First-principles data

When an O atom (bonded to 2 Si at 1.64 to 1.66 Å with an angle of 144°; 3.7 Å from the defect's centre; 0.4 Å into the Si from the interface) at a Si dangling bond (backed by three Si, a model of the Pb1 centre) with added S (charge +1; at the interface) in a stack of SiO2 on Si(001) is calculated with PBEsol ΔSCF on HSE06 geometries (remark: atoms' shifts narrowly missed their lab check; one small model of the interface), the core-level O 1s binding-energy shift (relative to the same atom without the defect) is 0.27 eV, the initial-state part of the O 1s shift (relative to the same atom without the defect) is 0.48 eV and the final-state (screening) part of the O 1s shift (relative to the same atom without the defect) is -0.21 eV.
We ran PBEsol ΔSCF on HSE06 geometries on an O atom (bonded to 1 H at 1.00 Å, 1 Si at 1.70 Å and 1 Hf at 2.26 Å; bonded to the added H; at the SiO2/HfO2 interface nearest the channel's lower face) at interstitial H (charge +1; 0.2 Å into the amorphous SiO2 from the SiO2/HfO2 interface nearest the channel's lower face) in a stack of HfO$_{2}$/SiO$_{2}$ (IL)/Si(110) (remark: atoms' shifts narrowly missed their lab check; one small model of the interface) and found that its core-level O 1s binding-energy shift (relative to the mean line inside the amorphous SiO2 on the channel's upper face without the defect) is 1.21 eV, its initial-state part of the O 1s shift (relative to the mean line inside the amorphous SiO2 on the channel's upper face without the defect) is 1.16 eV and its final-state (screening) part of the O 1s shift (relative to the mean line inside the amorphous SiO2 on the channel's upper face without the defect) is 0.05 eV.
We ran HSE06 ΔSCF on r2SCAN geometries on an O atom (neighbours Ga at 1.81 Å (which has 4 O), Zn at 1.88 Å (4 O), Zn at 2.05 Å (4 O); 2.63 Å from the defect) at an O vacancy (charge +2; the missing O was bonded to 2 In and 1 Ga; nearest metals In at 2.3 Å, Ga at 2.7 Å, In at 2.8 Å, Ga at 3.1 Å and Ga at 3.3 Å) in a-In–Ga–Zn–O with cation ratio In:Ga:Zn = 1:4:1 (remark: not checked against measurements; a learned potential made the glass; without the cell's charged background, about 0.2 eV higher per unit of positive charge) and found that its core-level O 1s binding-energy shift (relative to its element's mean in the defect-free film) is -0.47 eV.
We ran r2SCAN ΔSCF on an O atom (neighbours In at 2.07 Å (which has 5 O), In at 2.12 Å (5 O), In at 2.17 Å (6 O), In at 2.29 Å (5 O); 2.72 Å from the defect) at interstitial H (charge -1; as H on metal; nearest metals In at 1.7 Å, In at 3.1 Å, In at 3.1 Å, In at 3.2 Å and In at 3.5 Å) in amorphous In$_{2}$O$_{3}$ (remark: not checked against measurements; a learned potential made the glass; usually not the lowest form at this charge; includes a lasting rearrangement of the glass; without the cell's charged background, about 0.2 eV higher per unit of positive charge) and found that its core-level O 1s binding-energy shift (relative to its element's mean in the defect-free film) is -0.31 eV.
When a surface O atom (bonded to 3 La, and to Si of the adsorbate; 0.6 Å above the adsorbate-free surface's top heavy atom) beside reacted SiCl4 (split into Cl3Si (on La and O) and Cl (on La)) on clean hexagonal La$_{2}$O$_{3}$(0001) (adsorbed at an areal density of 0.83/nm²) is calculated with PBEsol ΔSCF on r2SCAN+rVV10 geometries (remark: its lab check passed, but had no case like this; the substrate's O line converged slowly; other products may be lower; a little less sure, as it converged slowly), the core-level O 1s binding-energy shift (relative to the substrate's own line) is 2.65 eV.
We ran PBEsol ΔSCF on r2SCAN+rVV10 geometries on an O atom (in C5H7O2; bonded to C, and to Y of the surface) of reacted acetylacetone (enol) (split into C5H7O2 (on Y) and H (on O)) on fluorinated bixbyite Y$_{2}$O$_{3}$(111) slab with 3.1 bridge-site F atoms per nm² of surface (adsorbed at an areal density of 0.52/nm²) (remark: not checked against measurements; other products may be lower) and found that its core-level O 1s binding-energy shift (relative to O bonded to C in gaseous Hacac) is -1.00 eV.